Calculations on monoclinic Hf3O8Ti (space group P2/m) (+1% biaxial strain parallel to (100)) with DFT-PBE yield a largest Ti–ligand distance in the first coordination shell of 2.041 Å and an out-of-plane strain normal to (100) of -1.200 %.
Calculations on orthorhombic HfO6Sr2Ti (space group Pmm2) with DFT-r2SCAN yield a conduction-band effective mass of 1.34 m_e.
Calculations on hexagonal AsAuSr (space group P63/mmc) (-1.5% biaxial strain parallel to (10-10)) with DFT-PBE yield a mean atomic volume of 25 Å³/atom.
With MACE-MPA-0 (machine-learned potential), we obtain for orthorhombic Fe3Mo3Sn2 (space group Amm2) (ε = +2.4% along [001], all other strain components zero) a strain-induced change in total energy of 3.797 meV/atom and a uniaxial stress (tension positive) of 3.254 GPa.
Calculations on trigonal zirconium ditelluride (space group P-3m1) (-0.5% biaxial strain parallel to (0001)) with PBE+D3(BJ) yield a unit cell dimension a of 3.846 Å, a c lattice constant of 6.534 Å, a theoretical density of 6.871 g/cc, a mean NN distance of 2.878 Å, a smallest first-neighbour distance of tellurium of 2.878 Å and a largest Te–ligand distance in the first coordination shell of 2.878 Å. Experimentally, unstrained ZrTe2 (CdI2 type, P-3m1) has a = 3.95 Å. Experimentally, unstrained ZrTe2 (P-3m1) has a density of 6.38 g/cm³.
With vdW-DF2, we obtain for tetragonal barium indium niobate (space group P4/mmm) ((001) plane strained biaxially by +1%, remaining dimensions unchanged) a conduction-band effective mass of 0.47 m_e.
Calculations on rhombohedral cadmium germanium phosphide (space group R3m) (lattice parameters set to PbGeP2 values) with PBE+D3(BJ) yield a D(E) averaged from about 0.2 eV below to about 0.2 eV above E_F of 0.388 states/eV per atom and a mean carrier speed at the Fermi energy of 3.431 10⁵ m/s.
With SevenNet-l3i5 (machine-learned potential), we obtain for monoclinic HfN2Zr (space group C2/m) (ordering with C2/m symmetry, 50% of pairs unlike) a formation energy per atom of -1.8 eV atom⁻¹.
Calculations on rhombohedral Li2Na2OSe (space group R3m) (at a pressure of 12 GPa) with HSE06@PBE yield a calculated E_g of 3.3 eV.
With PET-OMat-S (machine-learned potential), we obtain for tetragonal CaCuGaP2 (space group I-4m2) an incompressibility of 63 GPa.
With GW (G0W0 from PBE), we obtain for monoclinic InPS2Te2 (space group C2) (-1% biaxial strain parallel to (001)) a calculated lowest direct band-gap energy E_dir of 0.933 eV.
With DFT-PBE, we obtain for tetragonal AlLaN4Sc2 (space group I-4m2) a mean atomic volume of 13 Å³/atom.
Calculations on Mn2PCl (space group P3m1) (spins alternating (11-20) planes) with revPBE yield a net spin moment of 0.0 Bohr magnetons per atom.
Calculations on trigonal Al3As2Sb (space group P3m1) (+1.5% biaxial strain parallel to (10-10)) with PBEsol+D3(BJ) yield a conduction-band effective mass of 0.09 m_e.
Calculations on trigonal BN2Sc (space group P3m1) (at a pressure of 4 GPa) with GW (G0W0 from PBE) yield a calculated E_g of 2.9 eV.
Calculations on orthorhombic Ge7Si (space group Amm2) with DFT (LDA) yield a formation energy per atom of 0.1 eV atom⁻¹.
With DFT (LDA), we obtain for monoclinic Al2N5Sc3 (space group C2/m) a calculated E_g of 0.3 eV.
Calculations on hexagonal ReSe4Ti (space group P-6m2) (at a pressure of 1.5 GPa) with DFT-PBEsol yield a D(E) averaged from about 0.2 eV below to about 0.2 eV above E_F of 0.744 states/eV per atom.
Calculations on rhombohedral CSiTa2 (space group R-3m) with DFT (LDA) yield a D(E) averaged from about 0.2 eV below to about 0.2 eV above E_F of 0.655 states/eV per atom and a mean carrier speed at the Fermi energy of 5.212 10⁵ m/s.
With GFN1-xTB (tight binding), we obtain for Al4As3P (space group P-43m) an incompressibility of 69 GPa.
With PET-OMat-S+D3(BJ) (machine-learned potential), we obtain for monoclinic GaInN6Sc4 (space group C2/m) ((001) plane strained biaxially by -4.5%, remaining dimensions unchanged) a strain-induced change in total energy of 77.33 meV/atom and an average in-plane stress (σ_xx + σ_yy)/2 (tensile > 0) of -27.84 GPa.
Calculations on rhombohedral Al2LaS6Y (space group R32) with DFT-PBEsol yield a conduction-band effective mass of 0.78 m_e.
Calculations on orthorhombic Ge2NiPd (space group Pmc21) (-3% biaxial strain parallel to (001)) with WC yield a calculated E_g of 0.0 eV.
With PBE+D3(BJ), we obtain for hexagonal MoNb3S8 (space group P-6m2) (remark: doubtful) a D(E) averaged from about 0.4 eV below to about 0.4 eV above E_F of 0.526 states/eV per atom.
Calculations on cubic perovskite YAlO3 (space group Pm-3m) with optB88-vdW yield an elastic modulus C44 of 154.9 GPa.
Calculations on orthorhombic BiCl2N2Sb (space group Cmmm) (at a pressure of 4.5 GPa) with rSCAN yield a D(E) averaged from about 0.2 eV below to about 0.2 eV above E_F of 0.222 states/eV per atom.
Calculations on rhombohedral CaINZn (space group R3m) with DFT-PBE yield a mean atomic volume of 20 Å³/atom.
With DFT-PBEsol, we obtain for rhombohedral F2KNa (space group R-3m) (applied [11-20]–[0001] shear of +4.5%) a lowest zone-center optical phonon frequency (negative if imaginary) of 123.8 1/cm and an average electronic part of the relative permittivity of 1.987.
Calculations on Li2Sr6SbAsO12 (space group R-3) (+0.8% biaxial strain in the (11-20) plane) with HSE06@PBE yield a calculated E_g of 4.8 eV.
With DFT-PBE, we obtain for Tl3AsSe2S (space group Cm) (+0.8% uniaxial strain along [001]) a lowest zone-center optical phonon frequency (negative if imaginary) of 23.59 1/cm.
Calculations on tetragonal O6Sr2TiZr (space group I4/m) with r2SCAN+rVV10 yield a calculated lowest direct band-gap energy E_dir of 3.163 eV.
With DFT (LDA), we obtain for trigonal tin carbide (space group P3m1) a D(E) averaged from about 0.2 eV below to about 0.2 eV above E_F of 0.233 states/eV per atom.